{"compound": "trigonal Sc3RuGa3Ge2", "space_group": "P31m", "method": "rev-vdW-DF2", "density of states within about 0.4 eV of the Fermi energy [states/eV per atom]": 0.343}
{"compound": "rhombohedral Y2Rh3Si", "space_group": "R-3m", "method": "HSE06", "density of states within about 0.4 eV of the Fermi energy [states/eV per atom]": 0.400}
{"compound": "cubic Fe2GaAl", "space_group": "Pm-3m", "method": "PBEsol", "density of states within about 0.4 eV of the Fermi energy [states/eV per atom]": 1.108, "degree of spin polarisation around E_F [%]": -57.71, "highest spin moment of any atom [μB]": 0.699}
{"compound": "tetragonal SrNiSi3", "space_group": "I4mm", "method": "PBEsol", "density of states within about 0.4 eV of the Fermi energy [states/eV per atom]": 0.317}